Relaxed structures from a DFT study of these cases:
- an O vacancy with added H near the interface of SiO2 on the polar faces of GaN
- an O vacancy near the interface of SiO2 on the polar faces of GaN

They can include metastable forms and reference structures, such as a clean host or a free molecule. Learned potentials proposed many of the starting structures, and made any amorphous part.

A periodic cell (Ga79H7N75O72Si33, charge -1), relaxed in HSE06:
266
Lattice="11.4786 0 0 -0.4415 11.4701 0 0.483 -0.349 25.1699" pbc="T T T"
N 2.308 8.894 0.432
N 8.473 7.249 0.503
N 4.608 11.16 0.596
N 9.393 4.228 0.698
N 6.26 4.927 0.731
N 3.234 5.78 0.711
N 0.127 6.522 0.72
N 5.426 8.059 0.682
N 1.905 0.508 0.845
N 1.023 3.517 0.848
N 10.724 9.611 0.823
N 7.736 10.395 0.837
N 10.327 1.233 0.901
N 7.211 1.971 0.886
N 4.125 2.77 0.953
Ga 4.085 9.395 1.208
Ga 3.736 0.931 1.344
Ga 8.025 5.479 1.259
Ga 1.89 7.107 1.26
Ga 10.268 7.783 1.254
Ga 7.214 8.591 1.321
Ga 1.041 10.138 1.319
Ga 6.774 0.159 1.375
Ga 8.99 2.478 1.431
Ga 2.778 4.043 1.432
Ga 11.133 4.784 1.366
Ga 5.011 6.248 1.361
Ga 0.577 1.752 1.492
Ga 5.895 3.233 1.514
Ga 9.468 10.934 1.489
N 8.077 5.548 3.246
N 1.913 7.098 3.234
N 10.268 7.829 3.238
N 4.108 9.367 3.201
N 6.773 0.172 3.329
N 3.699 0.943 3.316
N 11.162 4.777 3.319
N 5.004 6.306 3.296
N 7.21 8.586 3.268
N 1.039 10.122 3.273
N 0.602 1.732 3.408
N 8.971 2.49 3.377
N 5.891 3.243 3.422
N 2.785 4.032 3.361
N 9.436 10.897 3.408
Ga 3.233 5.83 3.939
Ga 0.138 6.579 3.901
Ga 8.526 7.312 3.936
Ga 5.432 8.1 3.91
Ga 2.368 8.864 3.92
Ga 10.759 9.593 3.946
Ga 4.565 11.129 3.945
Ga 1.932 0.432 3.954
Ga 10.307 1.223 4.014
Ga 7.211 1.951 4.001
Ga 4.108 2.732 3.988
Ga 1.018 3.527 3.993
Ga 9.39 4.291 3.961
Ga 6.333 5.051 3.971
Ga 7.654 10.366 3.964
N 1.923 0.44 5.899
N 7.205 1.969 5.93
N 4.112 2.75 5.928
N 1.02 3.52 5.921
N 9.393 4.296 5.907
N 6.329 5.06 5.911
N 3.249 5.832 5.878
N 0.149 6.585 5.867
N 8.533 7.33 5.895
N 5.451 8.102 5.869
N 2.375 8.875 5.869
N 10.771 9.612 5.895
N 7.66 10.377 5.91
N 4.573 11.14 5.894
N 10.312 1.219 5.952
Ga 3.687 0.946 6.533
Ga 8.968 2.501 6.539
Ga 5.893 3.273 6.545
Ga 2.788 4.057 6.524
Ga 11.169 4.8 6.519
Ga 1.925 7.098 6.519
Ga 10.296 7.847 6.545
Ga 9.436 10.881 6.536
Ga 6.777 0.182 6.561
Ga 0.618 1.723 6.555
Ga 8.076 5.561 6.588
Ga 5.009 6.331 6.567
Ga 7.206 8.601 6.56
Ga 4.137 9.362 6.558
Ga 1.053 10.133 6.552
N 2.774 4.082 8.447
N 1.937 7.109 8.449
N 6.794 0.193 8.5
N 3.693 0.958 8.468
N 0.636 1.726 8.512
N 8.962 2.498 8.464
N 5.895 3.287 8.484
N 11.164 4.795 8.453
N 8.065 5.559 8.547
N 5.018 6.33 8.516
N 10.291 7.867 8.506
N 7.215 8.612 8.51
N 4.154 9.362 8.498
N 1.07 10.151 8.507
N 9.46 10.885 8.478
Ga 10.297 1.227 9.045
Ga 4.095 2.787 9.023
Ga 0.181 6.579 9.048
Ga 7.199 1.995 9.134
Ga 1.03 3.552 9.097
Ga 9.407 4.265 9.131
Ga 4.577 11.153 9.133
Ga 1.971 0.442 9.173
Ga 6.289 5.047 9.24
Ga 3.247 5.844 9.168
Ga 8.513 7.342 9.173
Ga 5.464 8.096 9.228
Ga 2.393 8.866 9.18
Ga 10.802 9.65 9.158
Ga 7.694 10.393 9.151
N 4.037 2.836 10.894
N 10.315 1.236 10.954
N 9.4 4.227 11.049
N 0.181 6.581 10.953
N 7.177 2.009 11.079
N 0.984 3.543 11.065
N 3.238 5.854 11.088
N 2.418 8.878 11.086
N 7.762 10.42 11.078
N 4.566 11.193 11.051
N 1.99 0.482 11.229
N 8.537 7.336 11.172
N 5.51 8.089 11.17
N 10.867 9.624 11.165
N 6.257 5.019 11.254
Ga 0.581 1.731 11.427
Ga 10.347 7.822 11.435
Ga 11.144 4.843 11.646
Ga 6.801 0.197 11.671
Ga 3.82 1.102 11.673
Ga 8.965 2.449 11.728
Ga 5.758 3.174 11.692
Ga 2.771 4.078 11.737
Ga 9.535 10.94 11.718
Ga 8.082 5.489 11.755
Ga 1.916 7.107 11.796
Ga 4.168 9.402 11.826
Ga 4.936 6.358 11.947
Ga 7.241 8.683 11.86
Ga 1.192 10.119 11.943
O 4.823 2.073 13.139
H 2.707 3.966 13.258
H 1.679 7.098 13.308
O 10.668 -0.089 13.358
O 6.647 -0.027 13.423
O 11.004 5.395 13.36
H 4.322 9.429 13.352
O 8.992 1.935 13.462
O 8.338 5.227 13.506
O 7.371 9.047 13.638
O 1.773 10.073 13.678
O 4.712 6.372 13.782
Si 9.707 0.78 14.346
Si 9.724 5.314 14.314
Si 6.914 10.403 14.414
Si 4.812 2.311 14.766
O 6.031 3.384 14.972
Si 2.526 9.584 15.033
O 8.22 11.194 15.017
Si 3.866 6.638 15.135
O 3.092 8.051 15.059
O 3.388 2.92 15.228
O 9.857 4.048 15.292
O 2.724 5.468 15.317
O 9.663 6.646 15.266
O 10.596 1.513 15.497
O 4.967 0.938 15.572
O 5.817 10.111 15.586
O 0.862 3.475 15.75
Si 2.389 3.999 15.899
Si 4.375 10.811 15.902
O 7.387 5.612 16.033
Si 10.815 3.017 16.055
Si 6.756 4.104 16.234
O 1.421 9.614 16.233
Si 8.54 6.733 16.413
O 4.769 6.648 16.535
O 8.168 8.308 16.653
O 7.818 3.064 16.849
O 10.401 9.785 16.859
O 5.586 4.306 17.338
O 2.628 4.034 17.477
Si 8.933 9.486 17.48
Si 0.423 9.565 17.463
O 4.091 10.682 17.504
O 10.316 3.054 17.621
O 7.96 10.759 17.725
Si 5.25 5.808 17.853
O 9.11 6.268 17.861
Si 8.772 2.994 18.16
O 0.522 8.148 18.28
O 0.813 10.772 18.499
O 6.594 6.279 18.687
O 8.497 1.619 18.944
Si 2.707 4.785 18.88
O 4.043 5.708 18.925
Si 4.763 -0.261 19.002
Si 7.893 0.128 19.025
O 9.325 9.05 19.002
O 1.423 5.741 19.112
Si 8.125 5.811 19.064
O 6.307 0.153 19.158
O 8.34 4.203 19.168
O 3.905 1.097 19.252
Si 0.964 7.229 19.54
O 2.78 3.572 19.929
Si 1.09 -0.223 20.041
O 3.908 10.004 20.026
O 2.245 7.919 20.244
O 1.596 1.287 20.339
Si 3.054 2.027 20.274
Si 9.363 9.983 20.33
O 8.592 6.504 20.445
O 8.019 10.865 20.363
O 10.573 11.052 20.424
O 11.214 7.035 20.604
Si 2.771 9.285 20.926
O 1.512 10.294 21.015
Si 9.76 7.27 21.262
O 9.49 8.853 21.458
O 3.934 2.168 21.625
O 5.351 0.059 22.336
O 3.199 8.902 22.452
Si 4.828 1.501 22.775
O 9.651 6.726 22.814
O 5.736 8.992 23.403
O 6.04 2.281 23.524
O 4.93 4.516 23.496
O 11.08 4.613 23.546
O 1.09 7.693 23.549
O 9.799 2.261 23.619
O 8.373 4.427 23.634
O 2.343 5.101 23.556
O 1.134 1.222 23.741
O 6.989 6.599 23.654
O 7.805 -0.221 23.806
O 4.297 6.948 23.807
Si 2.277 8.729 23.787
O 8.344 8.666 23.819
Ga 5.619 10.733 23.772
O 9.926 10.683 23.825
O 3.708 1.081 23.941
Ga 6.61 4.032 23.947
Ga 0.769 5.93 23.931
Si 8.544 7.081 23.932
O 1.673 10.245 23.867
Si 9.805 3.798 24.046
Ga 10.87 0.923 24.098
Si 3.792 5.426 24.087
Si 5.754 7.596 24.085
Si 8.463 10.197 24.24
Si 2.33 0.319 24.26
H 7.673 1.587 25.032
H 1.511 3.116 24.996
H 11.151 9.379 24.978
H 4.68 2.438 25.108

A periodic cell (Ga79H7N75O72Si33, charge +2, net moment 1 μB), relaxed in HSE06:
266
Lattice="11.4786 0 0 -0.4415 11.4701 0 0.483 -0.349 25.1699" pbc="T T T"
N 8.482 7.236 0.521
N 2.313 8.88 0.457
N 4.619 11.151 0.606
N 9.407 4.215 0.712
N 6.27 4.917 0.75
N 3.247 5.767 0.725
N 0.141 6.506 0.74
N 5.435 8.055 0.694
N 10.734 9.6 0.84
N 1.915 0.493 0.866
N 10.342 1.222 0.916
N 7.224 1.962 0.904
N 1.038 3.502 0.86
N 7.747 10.393 0.857
N 4.141 2.757 0.971
Ga 4.096 9.389 1.211
Ga 3.748 0.92 1.347
Ga 8.038 5.464 1.262
Ga 1.904 7.091 1.269
Ga 10.281 7.77 1.252
Ga 7.225 8.587 1.321
Ga 1.049 10.127 1.335
Ga 6.783 0.151 1.382
Ga 9.005 2.464 1.437
Ga 2.793 4.029 1.434
Ga 11.148 4.767 1.37
Ga 5.024 6.242 1.364
Ga 0.59 1.74 1.504
Ga 5.909 3.223 1.524
Ga 9.481 10.926 1.496
N 10.289 7.818 3.247
N 4.126 9.362 3.218
N 3.716 0.933 3.337
N 11.186 4.761 3.332
N 8.098 5.535 3.259
N 5.024 6.299 3.312
N 1.934 7.088 3.252
N 7.229 8.579 3.279
N 1.057 10.113 3.295
N 6.79 0.163 3.352
N 0.621 1.721 3.429
N 8.991 2.475 3.396
N 5.91 3.232 3.443
N 2.805 4.018 3.373
N 9.456 10.887 3.423
Ga 3.253 5.813 3.929
Ga 0.157 6.565 3.889
Ga 8.546 7.303 3.92
Ga 5.452 8.095 3.899
Ga 2.387 8.855 3.917
Ga 10.776 9.581 3.939
Ga 4.582 11.121 3.944
Ga 1.95 0.422 3.957
Ga 10.329 1.21 4.016
Ga 7.232 1.942 4.003
Ga 4.125 2.723 3.985
Ga 1.041 3.515 3.995
Ga 9.413 4.279 3.951
Ga 6.355 5.041 3.965
Ga 7.676 10.357 3.958
N 1.946 0.432 5.925
N 4.136 2.742 5.946
N 1.054 3.509 5.941
N 9.425 4.283 5.912
N 6.358 5.05 5.926
N 3.274 5.81 5.883
N 0.175 6.571 5.871
N 8.559 7.323 5.893
N 5.476 8.102 5.88
N 2.399 8.87 5.888
N 10.794 9.604 5.9
N 7.692 10.368 5.926
N 4.596 11.136 5.922
N 10.343 1.204 5.974
N 7.232 1.962 5.955
Ga 6.81 0.168 6.537
Ga 3.708 0.946 6.524
Ga 9.006 2.492 6.523
Ga 5.912 3.264 6.531
Ga 2.817 4.043 6.53
Ga 11.198 4.786 6.503
Ga 5.029 6.326 6.524
Ga 1.952 7.081 6.483
Ga 10.324 7.838 6.517
Ga 7.24 8.59 6.537
Ga 4.16 9.355 6.541
Ga 1.065 10.123 6.539
Ga 9.47 10.866 6.536
Ga 0.643 1.719 6.555
Ga 8.116 5.556 6.557
N 1.98 7.087 8.424
N 6.831 0.179 8.512
N 3.715 0.963 8.492
N 0.669 1.727 8.547
N 9.012 2.486 8.47
N 5.916 3.282 8.51
N 2.813 4.063 8.488
N 11.198 4.779 8.457
N 8.12 5.56 8.534
N 5.038 6.336 8.493
N 10.33 7.854 8.485
N 7.258 8.6 8.517
N 4.18 9.362 8.533
N 1.076 10.139 8.525
N 9.502 10.861 8.509
Ga 10.337 1.204 9.046
Ga 0.213 6.574 8.992
Ga 7.252 1.987 9.057
Ga 4.118 2.773 9.057
Ga 1.059 3.557 9.105
Ga 9.446 4.259 9.109
Ga 6.34 5.082 9.135
Ga 2.384 8.841 9.098
Ga 7.74 10.375 9.129
Ga 4.605 11.178 9.071
Ga 1.988 0.429 9.154
Ga 3.28 5.835 9.151
Ga 8.583 7.341 9.158
Ga 5.519 8.076 9.158
Ga 10.82 9.594 9.192
N 0.273 6.571 10.873
N 10.36 1.209 10.978
N 7.222 1.999 11.04
N 4.109 2.802 10.997
N 1.022 3.563 11.132
N 9.43 4.224 11.062
N 3.291 5.844 11.09
N 2.419 8.864 11.057
N 7.794 10.413 11.098
N 4.6 11.195 11.057
N 2.012 0.467 11.238
N 6.295 5.088 11.154
N 8.58 7.345 11.154
N 5.534 8.1 11.195
N 10.886 9.532 11.244
Ga 0.62 1.742 11.414
Ga 5.882 3.271 11.415
Ga 4.177 9.386 11.39
Ga 6.865 0.192 11.546
Ga 11.162 4.898 11.599
Ga 10.412 7.662 11.642
Ga 9.016 2.439 11.697
Ga 8.101 5.519 11.69
Ga 1.944 7.072 11.75
Ga 9.592 10.906 11.734
Ga 3.804 1.069 11.75
Ga 2.821 4.085 11.776
Ga 7.306 8.662 11.827
Ga 4.968 6.342 11.941
Ga 1.182 10.112 11.883
O 10.634 6.015 13.077
H 2.836 3.986 13.301
H 1.695 7.129 13.273
O 6.52 -0.116 13.389
O 10.611 -0.143 13.421
O 4.628 1.554 13.411
O 8.834 1.83 13.393
O 8.126 5.354 13.476
H 5.773 0.523 13.603
O 7.282 9.056 13.628
O 1.962 10.077 13.619
O 4.753 6.424 13.777
Si 9.54 5.536 14.204
Si 9.646 0.793 14.325
Si 6.899 10.349 14.467
Si 4.669 2.27 14.878
O 5.874 3.375 14.92
O 9.946 4.141 14.885
O 3.209 8.121 15.04
Si 2.351 9.451 15.019
O 8.114 11.24 15.018
Si 3.925 6.631 15.142
O 3.267 2.882 15.313
O 2.753 5.497 15.291
O 9.529 6.73 15.292
O 10.514 1.617 15.416
O 0.806 3.59 15.632
O 5.742 10.102 15.593
O 5.007 1.003 15.866
Si 10.747 3.156 15.881
Si 2.321 4.057 15.913
O 7.291 5.63 16.003
Si 6.641 4.126 16.173
O 1.345 9.602 16.221
Si 4.487 10.909 16.178
Si 8.406 6.769 16.444
O 4.763 6.689 16.551
O 7.745 3.093 16.717
O 8.044 8.35 16.67
O 10.349 9.743 16.845
O 5.49 4.317 17.294
O 10.21 3.275 17.416
O 2.484 4.106 17.485
Si 0.345 9.542 17.514
Si 8.878 9.485 17.502
O 4.053 10.562 17.65
O 7.916 10.771 17.69
Si 5.194 5.81 17.877
O 9.02 6.308 17.86
Si 8.71 3.058 18.034
O 0.507 8.116 18.268
O 0.768 10.757 18.501
O 6.533 6.278 18.694
O 8.524 1.654 18.787
Si 2.639 4.793 18.921
O 3.972 5.722 18.916
Si 7.903 0.183 18.988
O 9.291 9.078 19.012
O 6.307 0.196 19.109
O 8.248 4.205 19.086
Si 8.065 5.817 19.079
O 1.362 5.735 19.202
Si 4.337 11.186 19.16
O 3.88 1.041 19.326
Si 0.926 7.24 19.586
O 2.784 3.548 19.911
Si 1.084 -0.227 20.064
O 3.99 9.949 20.133
O 2.22 7.943 20.243
O 1.554 1.298 20.328
Si 3.024 2.017 20.324
O 8.03 10.953 20.33
Si 9.327 10.001 20.358
O 8.558 6.478 20.453
O 10.583 11.006 20.466
O 11.156 7.112 20.616
Si 2.782 9.265 20.982
O 1.569 10.331 21.006
Si 9.698 7.28 21.288
O 9.361 8.854 21.466
O 3.896 2.166 21.668
O 5.364 0.072 22.326
O 3.188 8.869 22.492
Si 4.824 1.498 22.802
O 9.631 6.722 22.821
O 5.73 8.986 23.404
O 6.034 2.277 23.548
O 4.941 4.514 23.498
O 9.805 2.248 23.633
O 11.079 4.61 23.551
O 2.351 5.085 23.567
O 1.078 7.678 23.576
O 8.38 4.424 23.654
O 6.984 6.587 23.669
O 7.812 -0.231 23.814
O 1.147 1.207 23.752
O 4.295 6.943 23.829
Si 2.267 8.707 23.83
Ga 5.627 10.729 23.766
O 9.933 10.669 23.836
Ga 0.779 5.91 23.948
O 8.336 8.652 23.858
O 1.668 10.225 23.887
O 3.724 1.045 23.967
Ga 6.617 4.031 23.959
Si 8.535 7.066 23.957
Ga 10.88 0.911 24.108
Si 9.812 3.787 24.055
Si 3.801 5.416 24.096
Si 5.753 7.592 24.093
Si 2.335 0.299 24.28
Si 8.469 10.189 24.257
H 7.686 1.58 25.049
H 1.527 3.096 25.008
H 11.163 9.372 24.995
H 4.707 2.427 25.126
